Calculated properties

Crystal	Space group	System	Functional	Remark	Isotropic ¹⁹⁵Pt hyperfine coupling a [MHz]
beta-N4Si3	-	interstitial platinum (Pt_i), charge -1, spin 1/2, about C3h symmetry, nucleus: Pt with 9 N at 2.55 to 2.93 Å and 3 Si at 2.58 Å, part of the defect and with the most spin	PBEsol on HSE06 geometries	transition-metal guests' couplings missed their lab check; this charge is never the stable one; much of the isotropic part may be the PAW potential's error; the orbital term is left out, and may be large	24732
OZn	-	zinc-site platinum (Pt_Zn), charge +2, spin 1, about C3v symmetry, nucleus: Pt with 5 O at 2.00 to 2.03 Å, part of the defect and with the most spin	DD-PBE0 on HSE06 geometries	transition-metal guests' couplings missed their lab check; the ground state is unsure; much of the isotropic part may be the PAW potential's error; the orbital term is left out, and may be large	-1207
Si	-	arsenic–platinum complex (As_Si–Pt_Si), charge 0, spin 1/2, about Cs symmetry, nucleus: Pt with 3 Si at 2.31 to 2.33 Å and 1 As at 2.43 Å, part of the defect and with the most spin	DD-PBE0 on HSE06 geometries	transition-metal guests' couplings missed their lab check; much of the isotropic part may be the PAW potential's error; the orbital term is left out, and may be large	-233
GaN	-	gallium-site platinum (Pt_Ga), charge 0, spin 3/2, about C3v symmetry, nucleus: Pt with 4 N at 2.09 to 2.10 Å, part of the defect and with the most spin	DD-PBE0 on HSE06 geometries	transition-metal guests' couplings missed their lab check; much of the isotropic part may be the PAW potential's error; the orbital term is left out, and may be large	-929
GaInO4Zn	P2/m	gallium-site platinum (Pt_Ga), Ga and Zn ordered in rows, charge +2, spin 1/2, about C1 symmetry, nucleus: Pt with 5 O at 1.85 to 2.03 Å, part of the defect and with the most spin	hybrid DFT (HSE06)	transition-metal guests' couplings missed their lab check; much of the isotropic part may be the PAW potential's error; the orbital term is left out, and may be large	-972